When the reaction Al* + 3 F* + 3 CF3COOH(g) → Al(CF3COO)3(g) + 3 HF(g) at the added Al atom (originally bonded to 5 F) on α-AlF3(01-12) with one added AlF3 unit (1.92 nm² cell) is calculated with HSE06-D3(BJ)//r²SCAN+rVV10 (remark: r2SCAN+rVV10 missed its lab check on which materials etch), the net reaction energy per atom removed is 3.15 eV.

We ran ωB97M-V//r²SCAN+rVV10 on the reaction Hf* + 4 F* + 3 SiBr4(g) → Hf vacancy + HfFBr3(g) + 3 SiFBr3(g) at a top Hf atom (originally bonded to 6 F; already out on the surface, 6.3 Å from its lattice site) on fluorinated monoclinic HfO2(-111), with 18.3 F per nm² (in a rebuilt form of the surface, 1.31 nm² cell) (remark: r2SCAN+rVV10 missed its lab check on which materials etch; the surface has many rebuilt forms, and lower ones may exist; the surface is metastable, as it has a lower form) and found that its net reaction energy per atom removed is 1.55 eV.